First-principles data

Formula, Symmetry, Case, Functional, Remark, Result
amorphous oxide of Ga and Zn in the atomic ratio 2:1, -, "O atom (bonded to 1 Ga and 3 Zn; 3.96 Å from the defect) at interstitial H (charge -1; as a hydroxyl; nearest metals Zn at 2.3 Å, Ga at 2.4 Å, Ga at 2.5 Å, Ga at 2.7 Å and Ga at 2.8 Å)", LAK on r2SCAN geometries, such values missed their lab check; a learned potential made the glass; metals trap two of the electrons; includes a lasting rearrangement of the glass, ¹⁷O QCC (C_Q) -2.53 MHz
β-Si3N4(0001) with 6.0 NH2 and 6.0 NH per nm², -, "reaction N-H* + InCp → N-In* + CpH (first ligand exchange), 1.50 nm² cell", transition-state theory on r2SCAN+rVV10, this method missed its lab check on barriers; the products lie above the transition state, log_10 k(300 °C) for barrier crossing by the adsorbed reactant (k in s⁻¹) 2.9; log_10 k(400 °C) for barrier crossing by the adsorbed reactant (k in s⁻¹) 4.2
"silylated SiO2 (α-cristobalite, (101) face) with 2.4 –OSi(CH₃)₃ and 2.4 residual OH per nm²", -, "W atom (in a molecule with no bond to the surface; bonded to 4 N) of intact adsorbed W(NtBu)2(NMe2)2, at a coverage of 0.61/nm²", r2SCAN ΔSCF on r2SCAN+rVV10 geometries, "its lab check passed, but had no case like this; one of several forms of this termination; its calibration, in a metal, may not carry over; less sure for a transition metal in a compound", "W 4f7/2 core-level binding energy (CLBE, from the surface's pre-adsorption vacuum level, aligned to one measured peak) 37.50 eV"
α-Al2O3, "R-3c, No. 167", "Sc_Al defect, ground-state structure at each charge state q", HSEsol, the supercell may bias an open shell's anisotropy; not checked against measurements, "P_min (q = +1, EF at VBM), lowest principal value of the elastic dipole tensor Pij (P > 0 for expansion) 13.0 eV; middle eigenvalue of the elastic dipole tensor, charge state +1, EF at the valence band maximum (positive for lattice expansion) 14.2 eV; P1 in the +1 charge state for EF = Ev (elastic dipole principal values ordered P1 ≥ P2 ≥ P3, positive for dilatation of the crystal) 17.8 eV"
"MoF6/monoclinic HfO2(001) adsorption system, bare surface", -, "intact molecule, surface coverage 0.95 nm^-2", r2SCAN+rVV10, "partly dissociated, with a bond stretched by over 18%; the surface is metastable, as it has a lower form; at best metastable, as a reacted form is lower in r2SCAN+rVV10; a bond of the surface opens", surface deformation energy 2.40 eV; E_def(adsorbate) 3.62 eV; interaction energy of the deformed adsorbate and surface -9.12 eV; nonlocal dispersion component of E_ads -0.52 eV
Ti_Si with additional H near the interface of HfO2/SiO2 on strained Si0.75Ge0.25(001) (strained to Si), -, "3.2 Å inside Si0.75Ge0.25 from interface 1, the top Si0.75Ge0.25 (001) surface capped by SiO2", hybrid DFT (HSE06), one site in one model; not checked against measurements, "ΔE(passivation) with H2 molecules as the source or sink of atoms, for εF at midgap in Si0.75Ge0.25 (negative values exothermic) 0.07 eV"
a single Bi adatom on Ru(10-10), -, -, transition-state theory on PBEsol, the same calculation in r2SCAN+rVV10 missed its lab check on barriers, Γ_hop per path in the easiest direction at 25 °C 7.4e+07 s⁻¹; Γ_hop per path in the easiest direction at 100 °C 6.4e+08 s⁻¹; Γ_hop per path in the easiest direction at 250 °C 7.5e+09 s⁻¹; Γ_hop per path in the easiest direction at 400 °C 2.9e+10 s⁻¹
rutile SnO2, "P42/mnm, No. 136", "Al_Sn defect, spin state with total moment 1 μB for defect charge 0 and 0 μB for defect charge -1", DFT (r2SCAN), this method missed its lab check, (0/-1) defect level above the top of the valence band 0.20 eV; (0/-1) defect level below the bottom of the conduction band 1.58 eV
amorphous In-Ga-Zn oxide (In:Ga:Zn = 1:1:2), -, "O atom (neighbours Ga at 1.89 Å (which has 4 O), Zn at 1.92 Å (4 O), In at 2.08 Å (5 O)), defect-free, quenched sample 5, 1 eV broadening, energy scale calibrated to ZnO's measured peak", r2SCAN with a full core hole, not checked against measurements; a learned potential made the glass, O K-edge absorption cross section at the 1st of 2 peaks 0.94 Mb; σ_abs at O K-edge peak 2 of 2 1.16 Mb
H_Co defect 0.1 Å beneath the Co/Si-terminated (100) surface of CoSi, -, "H sitting off-center within the vacancy, E_f of the vacancy included", BEEF-vdW on rescaled rev-vdW-DF2 geometries, the same calculation in rev-vdW-DF2 missed its lab check on pure metals, segregation energy relative to the equivalent site 4.3 Å below the surface (negative if this site is favored) -1.53 eV
amorphous oxide of In and Zn in the atomic ratio 5:1, -, "H atom (neighbours Zn at 1.72 Å (which has 4 O), In at 2.05 Å (4 O); nearest O at 2.79 and 2.85 Å) at an O vacancy holding two H (charge 0; as two H on metals; the missing O was bonded to 2 In and 1 Zn; nearest metals Zn at 1.9 Å, In at 2.2 Å, In at 2.4 Å, Zn at 3.2 Å and In at 3.4 Å)", DFT (r2SCAN), "such values missed their lab check, which had only other elements; a learned potential made the glass; the structure isn't a minimum in HSE06", ²H C_Q 0.039 MHz; asymmetry parameter of the nuclear quadrupole interaction 0.60
ordered Hf0.5Zr0.5O2, "Pc, No. 7", "(Ti_Hf–Y_Hf) defect complex, polar orthorhombic phase, Hf and Zr in alternate (001) planes, charge 0, spin 1/2, about C1 symmetry, nucleus: O with 1 Hf at 2.13 Å, 1 Ti at 2.14 Å, 1 O at 2.26 Å and 1 Zr at 2.27 Å, with the most spin", DD-PBE0 on HSE06 geometries, "a lower, rearranged state exists", ¹⁷O hyperfine coupling (Axx + Ayy + Azz)/3 -55.7 MHz; anisotropic ¹⁷O hyperfine coupling constant b (A∥ = a + 2b) -93.4 MHz; oxygen-17 quadrupole coupling constant (QCC) -9.08 MHz; spin density integrated over the atom's Voronoi cell 0.596 electrons
B3-type AlN with cation-site occupancies of 4.17% B and 4.17% Y, -, "0 GPa, Al44B2Y2N48 quasirandom supercell, single configuration", DFT (r2SCAN), not checked against measurements, ΔE relative to wurtzite 55.3 meV per formula unit
dissociation step AlH(CH3)2(ad) → AlH(CH3)(ad) + CH3(ad) on Al/Sc-terminated Al3Sc(111) precovered with 10.3 × 10¹⁴ Sc atoms/cm², -, surface cell area 1.16 nm², RPBE//rev-vdW-DF2, the program warned about an electronic state; it may split as it lands; further bonds break past the saddle, forward activation barrier from the adsorbed reactant 0.39 eV
amorphous oxide of Ga and Zn in the atomic ratio 1:1, -, "O atom (bonded to 1 Ga and 2 Zn; to 2 Ga and 2 Zn without the defect; 3.39 Å from the defect) at an O vacancy (charge +2; the missing O was bonded to 2 Ga and 1 Zn; nearest metals Ga at 2.0 Å, Ga at 2.4 Å, Zn at 2.7 Å, Ga at 3.5 Å and Ga at 3.7 Å)", DFT (r2SCAN), "not checked against measurements; a learned potential made the glass; without the cell's charged background, about 0.2 eV higher per unit of positive charge; with the core hole its sign may differ", "initial-state O 1s core-level binding energy shift relative to the O average in the defect-free film 0.19 eV; ΔEB(O 1s, initial state) with respect to the same site in the defect-free cell -0.36 eV"
cubic AlAs, -, "(Be_Al–Si_Al) defect complex, charge 0, Cs symmetry, local vibrational mode: the highest of 3", HSE06 at r2SCAN's lattice, -, harmonic wavenumber for a supercell of 64 lattice sites with single-k-point sampling 493 cm-1
amorphous oxide of In and Ga in the atomic ratio 2:1, -, "O atom (bonded to 4 In at 2.07 to 2.39 Å), melt-quench model no. 8, without defects", LAK on r2SCAN geometries, such values missed their lab check; a learned potential made the glass, ¹⁷O QCC (C_Q) 0.88 MHz
missing Si atom close to the Si4O5N2/Si(001) heterointerface, -, "site bonded to 2 O + 2 Si, 0.6 Å into Si from interface 2", HISS, one site in one model; a nearby site is lower; a lower state of another sort isn't counted; the defect moves or rebonds away from this site; includes a wider rearrangement of the stack; its rebonding leaves an atom further out short of a bond; the same calculation in HSE06 missed its lab check, "effective electron correlation energy, U_eff, of the defect in charge state -1 0.07 eV"
amorphous In-Ga-Zn oxide (In:Ga:Zn = 3:1:1), -, "O atom (neighbours Zn at 1.89 Å (which has 3 O), In at 2.20 Å (6 O), In at 2.23 Å (6 O), In at 2.25 Å (6 O)), defect-free, quenched sample 5, 1 eV broadening, energy scale calibrated to ZnO's measured peak", r2SCAN with a full core hole, such values missed their lab check; a learned potential made the glass, O K-edge absorption onset at a cross section of 0.25 Mb 532.20 eV; O K-edge absorption centroid position in the 528–548 eV window 537.81 eV; energy of the 1st of 2 peaks in the oxygen K-edge X-ray absorption spectrum 534.3 eV; hν at the 2nd of 2 O K-edge absorption maxima 538.5 eV
aluminum on the Ru sublattice at the Σ3 (112)[1-10] symmetric tilt grain boundary in RuAl with the CsCl structure, -, 1.15 solute atoms/nm², DFT (r2SCAN), not checked against measurements, minimum E_seg with respect to an equivalent bulk RuAl site (negative if bound) -0.51 eV
In on Al's site near the interface of Al2O3 on As-terminated In0.5Ga0.5As(001), -, "0.2 Å into the amorphous Al2O3 from interface 1, the upper As-terminated (001) face of In0.5Ga0.5As against Al2O3, at a site bonded to 1 As + 4 O", hybrid DFT (HSE06), one site in one model; includes a wider rearrangement of the stack; not converged with the cell's size; this method missed its lab check, "effective electron correlation energy, U_eff, of the defect in charge state -1 0.17 eV"
tetragonal SrTiO3, "I4/mcm, No. 140", "Ag_Ti defect, q = -2, S = 1/2, approximately Ci symmetry", r2SCAN on HSE06 geometries, some of the distortion may be the host's own, integrated spin density summed over all Ag sites 0.50 electrons; integrated spin density summed over all O sites 0.45 electrons; integrated spin density summed over all Sr sites -0.01 electrons; integrated spin density summed over all Ti sites 0.07 electrons
gas-phase ligand-exchange reaction TiBr4 + TiCl4 → TiBr3Cl + TiBrCl3, -, -, PBE0-D3(BJ)//ωB97X-D3(BJ), not checked against measurements, 298 K enthalpy of the transition structure for elementary step 1 of 2 on the singlet PES relative to infinitely separated reactants 10.3 kJ mol⁻¹
reaction Si2H6* → 2 SiH3* on Ni-terminated δ-Ni2Si(100) (axes b < a < c) precovered with 5.7 Cl per nm², -, surface cell area 1.05 nm², optB88-vdW//rev-vdW-DF2, "the same calculation in rev-vdW-DF2 missed its lab check on clean surfaces' barriers; a lower path, on which other bonds change too, may exist", "Ea,rev (from separately adsorbed products) 2.28 eV; transition-state energy relative to the gas-phase reactant -0.28 eV"
wurtzite AlN, P63mc, "Ca on Al's site next to interstitial H, net spin 1 μB at charge +1 and 0 μB at charge 0", DD-r2SCAN, -, (+1/0) defect level above the top of the valence band 1.03 eV; (+1/0) defect level below the bottom of the conduction band 5.62 eV
ordered Mg0.5Zn0.5O, "Pmc21, No. 26", "F_i defect, ordered alloy, at the chemical-potential limit that minimizes the defect formation energy, μ_F = -3.34 eV referenced to the element", r2SCAN with HSE06 band edges, a lower state may be missing; the host itself is unstable; the chemical potentials are unsure; not checked against measurements, defect formation energy of the -1 charge state for EF at the valence band edge 4.39 eV; midgap formation energy 2.46 eV
α-Ge, -, "(Bi_Ge–C_Ge) defect complex, at the measured lattice, charge +1, atom: Bi with 1 C at 2.39 Å and 3 Ge at 2.73 Å, part of the defect", r2SCAN ΔSCF, "such values missed their lab check, which had only other elements; one k-point can split like atoms by about 0.3 eV; the frozen core may make Bi's shifts too large; less sure, as charge may have moved towards the hole", Bi 4f core-level binding energy shift relative to substitutional Bi on the Ge site in charge state +1 0.21 eV; core-hole screening contribution to the Bi 4f binding-energy shift with respect to substitutional Bi_Ge with charge +1 -0.01 eV
gas-phase dissociation Si(OMe)3(Me-amd) → Si(OMe)3 + Me-amd, -, "Me-amd: N,N'-dimethylacetamidinato", r2SCAN-D4//ωB97X-D3(BJ), not checked against measurements, BDE at 0 K 4.03 eV
C, Fd-3m, "Si on C's site at the 90° Shockley partial, Burgers vector 1/6⟨112⟩, line along ⟨110⟩, glide plane (111), core structure: glide set, with the double-period reconstruction, one defect per 10.1 Å of line", dielectric-dependent r2SCAN hybrid on r2SCAN geometries, the same calculation in r2SCAN missed its lab check in Si, "dislocation binding energy of the defect with charge 0, positive if attractive 2.67 eV"
elementary step Si2H6* → SiH3SiH2* + H* on tetragonal MoSi2(112) (Si termination) with PF3 pre-adsorbed at 4.0 per nm², -, surface cell area 1.24 nm², optB88-vdW//rev-vdW-DF2, "the same calculation in rev-vdW-DF2 missed its lab check on clean surfaces' barriers; the surface itself rearranges; the layer rearranges into a lower form than its reference; an adsorbed state may be short-lived; the layer has a lower arrangement that the search missed; counts from the reactant's rearranged layer; the top may be too high, as its layer is in a higher form than the reactant's; the search may have missed a lower arrangement of the layer", forward activation barrier from the adsorbed reactant 0.55 eV
HfSi2, Cmcm, "free-standing 0.55 nm thick (001) film, 3 atomic layers, 300 K, current along [100]", PBEsol on rescaled r2SCAN geometries, not checked against measurements, ballistic conductance per width G/W at -0.2 eV relative to the Fermi level 4.76 G₀/nm; ballistic conductance per width G/W at -0.1 eV relative to the Fermi level 5.06 G₀/nm; ballistic conductance per width G/W at +0.1 eV relative to the Fermi level 5.57 G₀/nm; ballistic conductance per width G/W at +0.2 eV relative to the Fermi level 5.44 G₀/nm
adsorbate-free Cu(111), -, "Si atom (bonded to 2 H and 2 C, and to 2 Cu of the surface) of intact adsorbed SiH2Me2, at a coverage of 1.14/nm²", RPBE ΔSCF on r2SCAN+rVV10 geometries, "its lab check passed, but had no case like this", "Si 2p3/2 BE (vs. EF, one-point calibration to experiment) 100.26 eV"